formula  space group  system  functional  remark  electron band mass [m₀]  measured
Sr2TeSe2  I4/mmm  P = 4 GPa  rMS-RPBEl  -  0.32  -
2H-CuAlO2  -  +0.8% [11-20] uniaxial strain  PBEsol  -  0.67  -
CS2  Cmce  -  rVV10  doubtful  0.92  -
SnGa4S7  Pc  (001)-plane biaxial strain: +2%, cell clamped out of plane  PBEsol  -  0.34  -
TiSHCl  R3m  (0001)-plane biaxial strain: +1.6%, cell clamped out of plane  TM  -  1.99  -
Ge2SnS2Te  P3m1  -  r2SCAN  -  0.24  -
C3H6S  P2_1/c  P = 3 GPa  HISS  -  4.20  -
MgZn5Se6  R32  -  PBEsol  -  0.11  -
ZnSnSSe  P63mc  +0.5% biaxial strain in the (0001) plane  MS-PBEl  -  0.45  -
C9H11NO3  P1  -  HSE06+D3  -  2.46  -
CsIO3  R3m  -2.4% biaxial strain parallel to (0001)  BLYP  -  0.58  -
brookite (TiO2)  -  -  PBEsol  -  1.44  TiO2 (anatase, I41/amd): electron mass = 1 m_e (approximate)
Au2AlBSe4  I-4  on the lattice of Ag2AlBSe4  PBEsol  doubtful: the gap is so narrow that the bands may be inverted  0.05  -
KGaPbS4  I-4  lattice parameters set to KGaSnS4 values  BEEF-vdW  -  0.79  -
Ga6AlP6Sb  R3m  -  r2SCAN  doubtful: the gap is so narrow that the bands may be inverted  0.17  -
C2P4O4Se3  C2/c  -  r2SCAN+D4  -  1.00  -
Ga2Se2Te  I4_1md  (001)-plane biaxial strain: +1.5%, cell clamped out of plane  PBEsol  doubtful  0.38  -
C6H12Bi2O8  P-1  -  rVV10  -  1.33  -
Pb3CdS2Se2  R-3m  -  r2SCAN  -  0.26  -
C14H8S2  P2_1/c  -  rVV10  -  2.02  -
AgHF2  P6_3/mmc  -  mBJ  -  0.75  -
ordered Hf0.6Zr0.4O2  R-3m  -  PBEsol  -  0.90  -
Sr4N2FBr  R-3m  -  AM05  -  0.32  -
AlBN2  R3m  lattice parameters set to GaBN2 values  TASK  -  0.41  -
PbMoO4  I4_1/amd  -  PBEsol  -  0.87  -
SnAt2  R-3m  lattice parameters set to PbAt2 values  r2SCAN+rVV10  -  0.22  -
Pt2ZrTeSe5  Cm  -  r2SCAN  doubtful  0.47  -
C4H8N10O8  P-1  +1.5% biaxial strain parallel to (001)  rVV10  doubtful  4.90  -
C12H8N2O4  P-1  P = 2 GPa  r2SCAN+D4  -  0.91  -
Pb2Hf7O16  R-3  -  r2SCAN  -  0.78  -
ordered Cd0.75Hg0.25Se  Pmm2  -  HSEsol  -  0.07  -
Ga4Al2P3As3  Pm  +2.4% [100] uniaxial strain  r2SCAN  -  0.21  -